According to r2SCAN, the 99Ru Mössbauer spectrum of Hf4FeRu3 (Pmmm) has a mean isomer shift against Ru metal of -0.05 mm/s. At the r2SCAN level, the Mössbauer signal from 99Ru nuclei in Ru4RhAl5 (P4/mmm) shows a mean isomer shift against Ru metal of -0.39 mm/s. At the r2SCAN level, the Mössbauer signal from 99Ru nuclei in Nb5MnRu10B4 (P4/m) shows a mean isomer shift against Ru metal of -0.11 mm/s. According to r2SCAN, the Mössbauer signal from 99Ru nuclei in Sr5Ru2N7 (P-1) has a mean isomer shift against Ru metal of 0.44 mm/s. According to r2SCAN, the Mössbauer signal from 99Ru nuclei in Y2Ru3Si5 (P4/mnc) has a mean isomer shift against Ru metal of -0.31 mm/s. According to r2SCAN, the Mössbauer signal from 99Ru nuclei in ZrV2Ru3 (P4/mmm) has a mean isomer shift against Ru metal of 0.08 mm/s. According to r2SCAN, the Mössbauer signal from 99Ru nuclei in MgTi4Ru5 (P4/mmm) has a mean isomer shift against Ru metal of -0.05 mm/s. According to r2SCAN, the Mössbauer signal from 99Ru nuclei in La3Ru8B6 (Fmmm) has a mean isomer shift against Ru metal of -0.15 mm/s. According to r2SCAN, the Mössbauer signal from 99Ru nuclei in Ru2P (diruthenium phosphide) (Pnma) has a mean isomer shift against Ru metal of -0.49 mm/s. At the r2SCAN level, the Mössbauer signal from 99Ru nuclei in La8Ru3Rh (Cm) shows a mean isomer shift against Ru metal of 0.14 mm/s. According to r2SCAN, the 99Ru Mössbauer spectrum of RuAs3O9 (P-1) has a mean isomer shift against Ru metal of -0.62 mm/s. At the r2SCAN level, the Mössbauer signal from 99Ru nuclei in Ta4Ru5Sn (P4/mmm) shows a mean isomer shift against Ru metal of -0.15 mm/s. At the r2SCAN level, the Mössbauer signal from 99Ru nuclei in Ca2CoRu3B4 (P-4m2) shows a mean isomer shift against Ru metal of -0.02 mm/s. According to r2SCAN, the Mössbauer signal from 99Ru nuclei in Ta2Ru5As (Pbam) has a mean isomer shift against Ru metal of -0.19 mm/s. At the r2SCAN level, the 99Ru Mössbauer spectrum of ScV4Ru5 (P4/mmm) shows a mean isomer shift against Ru metal of 0.05 mm/s. According to r2SCAN, the Mössbauer signal from 99Ru nuclei in La2Ru3Si5 (Ibam) has a mean isomer shift against Ru metal of -0.30 mm/s.